Computed values

Within PBEsol ΔSCF on r2SCAN+rVV10 geometries, bare θ-TaN(0001), ending in Ta (remark: its lab check passed, but had no case like this; its calibration, in a metal, may not carry over) is found to have a core-level Ta 4f7/2 binding energy (interior line, in the bulk, from the Fermi level, calibrated to one measured line) of 23.30 eV.